Simulation summary

At the r²SCAN level, Fe$_2$SeTe (space group P$\bar{6}$m2, hexagonal) shows a density of states within about 0.2 eV of the Fermi level of 0.872 states/eV per atom, a mean Fermi velocity of 3.157 10⁵ m/s, a spin polarisation near the Fermi level of -40.37 % and a largest spin moment on one atom of 2.797 μB.

According to PBE, PbZn$_3$S$_4$ (space group R3m, rhombohedral) (in the PbCd$_3$S$_4$ lattice) has a mean distance to the nearest neighbour of 2.572 Å and a mean distance from the Zn site to its 4 nearest neighbours of 2.536 Å.

At the HSE06@PBE level, cristobalite-type boron orthophosphate (space group I$\bar{4}$, tetragonal) shows a theoretical smallest direct gap of 9.791 eV.

At the PET-OMAD-S (machine-learned potential) level, Ag$_2$HgSiTe$_4$ (space group I$\bar{4}$2m, tetragonal) shows a shear modulus (Hill average) of 14.16 GPa, a Young's modulus (Hill average) of 38.44 GPa, an elastic constant C11 of 57.20 GPa, an elastic constant C12 of 39.06 GPa, an elastic constant C13 of 38.66 GPa and an elastic constant C33 of 56.60 GPa.

According to r²SCAN, SnSi$_3$C$_2$Ge$_2$ (space group Pmm2, orthorhombic) (biaxially strained by +2.4% in the (001) plane) has a longest distance from Si to its first shell of neighbours of 2.319 Å and a strain normal to the (001) plane of -3.532 %.

According to PBE, Sr$_2$HfTiO$_6$ (space group P4/m, tetragonal) has a lattice constant a of 5.667 Å, a lattice constant c of 4.086 Å, a density of 6.297 g/cm³, a mean distance to the nearest neighbour of 2.132 Å, a shortest distance from Hf to its first shell of neighbours of 2.043 Å and a longest distance from Hf to its first shell of neighbours of 2.077 Å.

At the PET-OMat-S (machine-learned potential) level, GeSi3O8 (space group Cmmm) (-2.25% uniaxial strain along [010]) shows a volume of 8 Å³ per atom.

At the PBEsol level, Si$_4$CGe$_3$ (space group Amm2, orthorhombic) (uniaxial ε_[010] = +1.6%, ε$_⊥$ = 0) shows an energy relative to the unstrained cell of 2.646 meV/atom and a uniaxial stress, positive in tension of 2.975 GPa.

At the PET-OMat-S (machine-learned potential) level, elemental silicon (space group C2/m, monoclinic) shows a shear modulus (Hill average) of 51.75 GPa, a Young's modulus (Hill average) of 127.5 GPa, a Poisson's ratio (Hill average) of 0.232, a Vickers hardness (empirical estimate) of 7.814 GPa, a longitudinal speed of sound in a polycrystal of 8.216 km/s and a transverse speed of sound in a polycrystal of 4.854 km/s. Experimentally, Si (Fd-3m) has a Young's modulus of 169 GPa (along cantilever length), a Poisson's ratio of 0.279, a longitudinal speed of sound of 8.47 km/s and a transverse speed of sound of 5.84 km/s (approximate, anisotropic). Experimentally, Si (diamond cubic, Fd-3m) has a shear modulus of 63.7 GPa (300 K, square root of c44(c11-c12)/2 from single-crystal constants). Experimentally, Si (diamond, Fd-3m) has a Knoop hardness of 1150 kgf/mm² (300 K).

At the PBEsol level, B4N3P (space group Cm) (+0.75% biaxial strain in the (001) plane) shows a volume of 7 Å³ per atom.

At the PBE level, CuBiTeSe (space group Pmc2$_1$, orthorhombic) ((100) plane strained biaxially by +3%, remaining dimensions unchanged) (remark: doubtful) shows a density of states within about 0.2 eV of the Fermi level of 0.072 states/eV per atom.

At the WC level, HfTiSbP (space group P-6m2) (P3m1 order with 5% unlike pairs) shows a density of states within about 0.4 eV of the Fermi level of 0.374 states/eV per atom.

According to PBE, Hg$_4$Zn$_4$S$_7$Se (space group P3m1, trigonal) (ε_[0001] = -1.5%, uniaxial) has a lattice constant a of 4.069 Å, a lattice constant c of 26.45 Å, a density of 5.987 g/cm³, a mean distance to the nearest neighbour of 2.444 Å, a shortest distance from Zn to its first shell of neighbours of 2.335 Å and a longest distance from Zn to its first shell of neighbours of 2.483 Å.

At the SCAN level, hafnium(IV) oxide (space group P4$_2$/nmc, tetragonal) (under +4.5% shear between [100] and [001]) shows a theoretical band gap of 5.3 eV. As measured, unstrained HfO2 (phase not stated) has a band gap of 5.8 eV (approximate).

According to PBEsol, zinc silicon nitride (space group R$\bar{3}$m, rhombohedral) (under +5.4% shear between [0001] and [11$\bar{2}$0]) has a mean electron effective mass of 0.37 electron masses.

According to r²SCAN, Sc3AlN4 (space group C2/m) (-2.4% biaxial strain in the (001) plane) has a theoretical smallest direct gap of 1.832 eV.